r2SCAN+D3(BJ) run on Ti4C3O (Cmmm), neutral v(O) center, simulation box of 32 atoms finished: density of states within about 0.4 eV of the Fermi energy = 0.296 states/eV per atom
r2SCAN+rVV10 run on Hf2S (dihafnium sulfide) (P6_3/mmc), Mn(Hf) center, on 1 of 16 sublattice sites finished: substitutional energy = 1.0 eV
HISS+SOC run on Li2CaI4 (C2/m), (010) surface, t_film = 11.4 Å finished: ionization potential = 6.7 eV
LDA run on Cu3ScIn2O6 (C2/m) (remark: doubtful: it includes the strain energy of another functional's geometry) finished: energy of mixing ΔE_mix (reference states: CuInO2 and CuScO2, both in space group R-3m) = 24.88 meV/atom
r²SCAN run on IrZn8, slab model of the (100) surface, approx. thickness: 8 Å, orientation: {110} (parent cubic basis) finished: vacuum work function = 3.9 eV
HSE12s run on CuInS2 (copper indium disulfide) (R3m) finished: calculated HOMO-LUMO gap = 0.127 eV
PET-MAD-S 1.6 (machine-learned potential) run on SrTaNO2 (I4cm), Y substituting for Sr, 1 in 8 finished: substitutional energy = -0.1 eV
HSE06 run on Ti3Ir2NiIn2Al (Amm2), (010) surface, t_film = 12.6 Å finished: calculated energy gap = 0.0 eV